Computed values

Al$_{7}$As$_{2}$Sb$_{5}$ (R3m) (uniaxial ε_[11$\bar{2}$0] = +2%, ε$_{⊥}$ = 0) was studied in PET-OMAD-S (machine-learned potential) (remark: without LO-TO splitting), where its highest optical phonon frequency at Γ equals 345 1/cm.

Lu$_{2}$PdAg intermetallic (P4/mmm) (+1% [110] uniaxial strain) was studied in PBEsol (remark: without LO-TO splitting), where its highest optical phonon frequency at Γ equals 128 1/cm.

the cadmium tin telluride Cd$_{3}$Sn$_{2}$Te$_{5}$ (C2/m) was studied in PET-OMAD-S (machine-learned potential) (remark: without LO-TO splitting), where its highest optical phonon frequency at Γ equals 123 1/cm.

Within rVV10, ordered Hf$_{0.5}$Zr$_{0.5}$Se$_{1.5}$Te$_{0.5}$ (P3m1) (biaxially strained by -1% in the (0001) plane) (remark: without LO-TO splitting) is found to have a highest optical phonon frequency at Γ of 244 1/cm.

Cs2Sb2SeTe3 (P1) was studied in r²SCAN (remark: without LO-TO splitting), where its highest optical phonon frequency at Γ equals 224 1/cm.

the titanium nickel arsenide TiNiAs (P6$_{3}$/mmc) (lattice parameters set to HfNiAs values) was studied in HSE06 (remark: without LO-TO splitting), where its highest optical phonon frequency at Γ equals 332 1/cm.

Zr$_{2}$Co$_{2}$Sn intermetallic (Cmmm) was studied in r²SCAN (remark: without LO-TO splitting), where its highest optical phonon frequency at Γ equals 233 1/cm.

ZrAuIn intermetallic (P6$_{3}$/mmc) was studied in PBEsol (remark: without LO-TO splitting), where its highest optical phonon frequency at Γ equals 178 1/cm.

Within r²SCAN, CsAgBr2 (R-3m) (on the lattice of RbAgBr2) (remark: without LO-TO splitting) is found to have a highest optical phonon frequency at Γ of 132 1/cm.

Ni$_{3}$PdZn$_{8}$ intermetallic (Pm$\bar{3}$m) was studied in MACE-MPA-0 (machine-learned potential) (remark: without LO-TO splitting), where its highest optical phonon frequency at Γ equals 212 1/cm.

Within WC, cooperite (PtS) (-1% [100] uniaxial strain) (remark: without LO-TO splitting) is found to have a highest optical phonon frequency at Γ of 473 1/cm.

V$_{2}$MoFe intermetallic (F$\bar{4}$3m) was studied in MACE-MPA-0 (machine-learned potential) (remark: without LO-TO splitting), where its highest optical phonon frequency at Γ equals 242 1/cm.